Calculated properties

* Mg$_{8}$NiAu$_{2}$ (space group No. 12): DFT-r2SCAN Ni 3d orbital occupancy per atom 9.2, E$_{F}$-referenced center of mass of the occupied Ni 3d partial DOS -1.49 eV, Au 5d orbital occupancy per atom 9.8, E$_{F}$-referenced center of mass of the occupied Au 5d partial DOS -5.25 eV
* BaYPdSe$_{3}$ (space group No. 11): r²SCAN+rVV10 Ba 5p orbital occupancy per atom 6.0, E$_{F}$-referenced center of mass of the occupied Ba 5p partial DOS -13.13 eV, Y 4d orbital occupancy per atom 1.8, Pd 4d orbital occupancy per atom 9.2, E$_{F}$-referenced center of mass of the occupied Pd 4d partial DOS -2.56 eV, Se 4p orbital occupancy per atom 4.9
* Y$_{4}$Pt$_{3}$Ga$_{16}$ (space group No. 123): DFT-r2SCAN Ga 4p orbital occupancy per atom 2.1, E$_{F}$-referenced center of mass of the occupied Ga 4p partial DOS -3.94 eV
* La$_{2}$MgHfO$_{6}$ (space group No. 148): DFT-r2SCAN O 2p orbital occupancy per atom 5.0, centroid of the occupied O 2p PDOS (E$_{VBM}$ = 0) -1.73 eV
* Li$_{2}$C$_{2}$O$_{2}$N$_{8}$·4H$_{2}$O (space group No. 2): r²SCAN+rVV10 C 2p orbital occupancy per atom 2.1, centroid of the occupied C 2p PDOS (E$_{VBM}$ = 0) -5.63 eV, O 2p orbital occupancy per atom 4.9, centroid of the occupied O 2p PDOS (E$_{VBM}$ = 0) -3.84 eV, N 2p orbital occupancy per atom 2.9, centroid of the occupied N 2p PDOS (E$_{VBM}$ = 0) -4.60 eV
* Sc3MgC (space group Pm-3m): DFT-r2SCAN Sc 3d orbital occupancy per atom 1.8, E$_{F}$-referenced center of mass of the occupied Sc 3d partial DOS -1.34 eV, C 2p orbital occupancy per atom 3.6, E$_{F}$-referenced center of mass of the occupied C 2p partial DOS -2.31 eV
* HgGeF$_{6}$ (space group No. 148): DFT-r2SCAN F 2p orbital occupancy per atom 5.6, centroid of the occupied F 2p PDOS (E$_{VBM}$ = 0) -2.14 eV
* AuSn$_{4}$Sb (space group No. 63): DFT-r2SCAN Sb 5s orbital occupancy per atom 1.8, E$_{F}$-referenced center of mass of the occupied Sb 5s partial DOS -9.00 eV, Sb 5p orbital occupancy per atom 3.2, E$_{F}$-referenced center of mass of the occupied Sb 5p partial DOS -2.88 eV
* PbAcAgS$_{3}$ (space group No. 11): r²SCAN+rVV10 Ac 5f orbital occupancy per atom 0.5, centroid of the occupied Ac 5f PDOS (E$_{VBM}$ = 0) -2.85 eV, S 3p orbital occupancy per atom 4.7, centroid of the occupied S 3p PDOS (E$_{VBM}$ = 0) -2.06 eV
* ErBiW$_{2}$O$_{9}$ (space group No. 62): DFT-r2SCAN W 5d orbital occupancy per atom 3.1, centroid of the occupied W 5d PDOS (E$_{VBM}$ = 0) -4.36 eV, O 2p orbital occupancy per atom 4.8, centroid of the occupied O 2p PDOS (E$_{VBM}$ = 0) -2.62 eV
* Rb2Hg3Cl8 (space group C2/m): r²SCAN+rVV10 Rb 4p orbital occupancy per atom 6.0, centroid of the occupied Rb 4p PDOS (E$_{VBM}$ = 0) -8.57 eV, Hg 5d orbital occupancy per atom 9.9, centroid of the occupied Hg 5d PDOS (E$_{VBM}$ = 0) -5.09 eV, Cl 3p orbital occupancy per atom 5.6, centroid of the occupied Cl 3p PDOS (E$_{VBM}$ = 0) -1.28 eV
* L12 ThIn$_{3}$: DFT-r2SCAN In 5p orbital occupancy per atom 1.8, E$_{F}$-referenced center of mass of the occupied In 5p partial DOS -2.82 eV
* La$_{3}$Cu$_{4}$Ag$_{2}$ (space group No. 12): DFT-r2SCAN La 5d orbital occupancy per atom 2.3, E$_{F}$-referenced center of mass of the occupied La 5d partial DOS -2.14 eV, La 4f orbital occupancy per atom 0.2, E$_{F}$-referenced center of mass of the occupied La 4f partial DOS -1.82 eV, Cu 3d orbital occupancy per atom 9.7, E$_{F}$-referenced center of mass of the occupied Cu 3d partial DOS -3.02 eV
* Ba$_{2}$InGaS$_{5}$ (space group No. 36): r²SCAN+rVV10 Ba 5p orbital occupancy per atom 6.0, centroid of the occupied Ba 5p PDOS (E$_{VBM}$ = 0) -11.63 eV, In 5s orbital occupancy per atom 0.9, centroid of the occupied In 5s PDOS (E$_{VBM}$ = 0) -5.56 eV, In 5p orbital occupancy per atom 1.6, Ga 4s orbital occupancy per atom 1.0
* MgZn2Ga2 (space group I4/mmm): DFT-r2SCAN Zn 3d orbital occupancy per atom 10, E$_{F}$-referenced center of mass of the occupied Zn 3d partial DOS -7.68 eV, Ga 4s orbital occupancy per atom 1.4, E$_{F}$-referenced center of mass of the occupied Ga 4s partial DOS -6.89 eV, Ga 4p orbital occupancy per atom 3.3, E$_{F}$-referenced center of mass of the occupied Ga 4p partial DOS -3.19 eV
* URu6P4 (space group P-6m2): DFT-r2SCAN P 3p orbital occupancy per atom 3.3, E$_{F}$-referenced center of mass of the occupied P 3p partial DOS -5.29 eV